{"compound": "NbVF6", "space_group": "I4/mmm, No. 139", "system": "-0.5% uniaxial deformation along [110]", "method": "HSE", "volume [Å³/atom]": 16.5}
{"compound": "Mg2SnGeAs4", "space_group": "I-4, No. 82", "method": "PET-MAD-S 1.6 (machine-learned potential)", "shear modulus (Hill average) [GPa]": 25.11, "Young's modulus (Hill average) [GPa]": 65.21, "elastic constant C11 [GPa]": 78.03, "elastic constant C12 [GPa]": 42.54, "elastic constant C13 [GPa]": 43.96, "elastic constant C33 [GPa]": 69.07}
{"compound": "ScNbP2", "space_group": "R3m, No. 160", "method": "GGA-PBEsol", "volume [Å³/atom]": 16.8}
{"compound": "Na2SrPbCl6", "space_group": "R3, No. 146", "system": "shear strain of +2.25% between the [11-20] and [1-100] directions", "method": "r²SCAN", "static dielectric constant": 7.9}
{"compound": "zinc-blende MgSe", "system": "+2.4% biaxial strain parallel to (111), zero out-of-plane strain", "method": "r²SCAN", "mean distance to the nearest neighbour [Å]": 2.603, "shortest distance from Se to its first shell of neighbours [Å]": 2.603, "longest distance from Se to its first shell of neighbours [Å]": 2.621}
{"compound": "Cs2AuCl", "space_group": "Cmcm", "system": "+2.4% biaxial strain in the (001) plane", "method": "DD-r2SCANH", "computed smallest direct gap [eV]": 1.711}
{"compound": "Ga6As5N", "space_group": "P31m, No. 157", "method": "PET-OMAD-S (machine-learned potential)", "shear modulus (Hill average) [GPa]": 40.62, "Young's modulus (Hill average) [GPa]": 103.3, "highest zone-centre vibration of the computed cell [cm⁻¹]": 521.8, "energy of mixing from GaN and GaAs in the P63mc structure [meV/atom]": 76.43, "Poisson's ratio (Hill average)": 0.272, "Vickers hardness (empirical estimate) [GPa]": 6.134}
{"compound": "HfTa2WO10", "space_group": "P4mm, No. 99", "system": "shear strain of +5.4% between the [110] and [001] directions", "method": "r2SCAN+SOC", "energy relative to the unstrained cell [meV/atom]": 2.770, "shear stress [GPa]": 1.297}
{"compound": "TaMnCoAl", "space_group": "F-43m, No. 216", "method": "PBEsol+DMFT", "computed band gap [eV]": 0.00}
{"compound": "Mg4IrRhSn2", "space_group": "P-6m2", "method": "PET-OMAD-S (machine-learned potential)", "formation energy [eV/atom]": -0.45}
{"compound": "alpha-AgAlO2", "system": "pressurized to 12 GPa", "method": "r²SCAN", "computed smallest direct gap [eV]": 3.285}
{"compound": "CdAs2", "space_group": "I4122, No. 98", "system": "biaxially strained by -1.5% in the (110) plane", "method": "GGA-PBEsol", "remark": "without LO-TO splitting", "highest zone-center phonon [cm-1]": 257}
{"compound": "Au3TaS3Te", "space_group": "R3m, No. 160", "method": "r²SCAN", "density [g/cm³]": 7.646, "mean distance to the nearest neighbour [Å]": 2.439, "lattice constant a [Å]": 8.709, "lattice constant c [Å]": 9.877, "mean distance from the Au site to its 6 nearest neighbours [Å]": 2.714}
{"compound": "ZnTiTa", "space_group": "P4/nmm, No. 129", "method": "GGA-PBEsol", "elastic constant C33 [GPa]": 185.3, "elastic constant C44 [GPa]": 59.94, "Drude plasma energy (mean over directions) [eV]": 4.344, "Drude plasma energy (in the basal plane) [eV]": 4.871, "Drude plasma energy (along c) [eV]": 3.028, "resistivity times mean free path, ρλ (mean over directions) [10⁻¹⁶ Ω m²]": 10.93}
{"compound": "LN-type ZnTiO3", "method": "r2SCAN+D3(BJ)-ATM", "formation energy [eV/atom]": -2.65, "experiment": "ZnTiO3 (R-3): formation enthalpy = -309.1 kcal/mol (298 K)"}
{"compound": "Co3RuGeSi3", "space_group": "R3", "method": "GGA-PBEsol", "volume [Å³/atom]": 11.5}
{"compound": "BaCaZnAg", "space_group": "Amm2, No. 38", "method": "GGA-PBEsol", "lowest optical phonon at the zone centre (negative if imaginary) [cm⁻¹]": 76.49, "electron-phonon coupling constant λ": 0.327, "electrons' mean free path at 300 K [nm]": 6.571}
{"compound": "Zn6SeS5", "space_group": "P31m, No. 157", "method": "HSE", "remark": "doubtful: it includes the strain energy of another functional's geometry", "energy of mixing from ZnS and ZnSe in the P63mc structure [meV/atom]": 3.659}
{"compound": "CuAu-I Ga0.5Al0.5As", "system": "biaxially strained by -1.5% in the (100) plane", "method": "r²SCAN", "remark": "without LO-TO splitting", "highest zone-center phonon [cm-1]": 383}
{"compound": "AgCd2GaSe2S2", "space_group": "Fmm2, No. 42", "method": "GGA-PBEsol", "electron effective mass [m_e]": 0.08}
{"compound": "NaLi2Bi", "space_group": "R3m, No. 160", "method": "B3PW91", "computed band gap [eV]": 0.90}
{"compound": "Ir2MnGa", "space_group": "P4/mmm, No. 123", "method": "HSE", "formation energy [eV/atom]": -0.56}
{"compound": "In2Al3As3P2", "space_group": "R3m, No. 160", "method": "r²SCAN", "lattice constant a [Å]": 4.081, "lattice constant c [Å]": 49.90, "density [g/cm³]": 4.135, "mean distance to the nearest neighbour [Å]": 2.437, "shortest distance from As to its first shell of neighbours [Å]": 2.461, "longest distance from As to its first shell of neighbours [Å]": 2.639}
{"compound": "HfGe", "space_group": "Fm-3m, No. 225", "method": "MS2", "volume [Å³/atom]": 19.3}